First-principles data

[PBE+D3(BJ)] Sb₂SeTe₂, substitutional As impurity at the Te site (6-fold site) in a sheet, As doping level: 7.14%: calculated width of the largest electronic gap close to EF = 0.830 eV, calculated energy of the lowest unoccupied state relative to the highest occupied state = 0.000 eV
[GGA-PBEsol] MgTaNbO₆ (P-42₁m), neutral Ta-on-Mg antisite, 36-atom supercell (remark: doubtful: the moment doesn't fit the electron count, so bands are partly filled on this k-mesh): total spin moment per cell = 2.053 μB, maximum site-projected spin moment = 0.374 μB
[HSE03] Sb₂Se₂Te (R-3m), free-standing 2D crystal, layer count 2: ionization energy = 5.28 eV
[GGA-PBEsol] CdIn (P4/nmm), (110) surface, 4.5 Å film: electron work function = 4.21 eV
[GGA-PBE] InGaPAs (C222), substitutional Sn impurity at the Ga site, biaxially strained by -2.4% in the ordered crystal's own (110) plane, 1 out of 8: calculated energy of the lowest unoccupied state relative to the highest occupied state = 0.000 eV
[GGA-PBEsol] IrCo₅ (Cmmm), (010)-oriented surface, 21.0 Å slab: mean nearest-neighbor separation = 2.456 angstrom, vertical distance between the film's topmost and bottommost nuclei = 19.27 angstrom, minimum interatomic distance = 2.419 angstrom
[GGA-PBEsol] RuCo₃Ni₂ (P3m1), (11-20)-oriented surface, 7.6 Å slab: net magnetic moment μ = 1.09 Bohr magnetons per atom
[GGA-PBE] CoNiSi₄ (P4/mmm), (101)-oriented surface, 9.3 Å slab: mean nearest-neighbor separation = 2.308 angstrom, vertical distance between the film's topmost and bottommost nuclei = 7.689 angstrom, minimum interatomic distance = 2.281 angstrom
[GGA-PBEsol] K₅NaMnCl₈ (Immm) (remark: doubtful): effective mass of electrons = 8.22 m_e
[PET-MAD-S 1.6 (machine-learned potential)] ScGa₂Al₃N₆ (Cm): ΔHf = -1.31 eV per atom
[GGA-PBEsol] rhombohedral bismuth (R-3m), substitutional Pb, Pb doping level: 6.25% (remark: doubtful): DOS near EF (about ±0.4 eV) = 0.316 states/eV per atom
[PET-OMAD-S (machine-learned potential)] TaNbCN (P3m1), neutral interstitial N, vs. pure elements, 36 atoms/cell (remark: doubtful): formation energy = 1.76 eV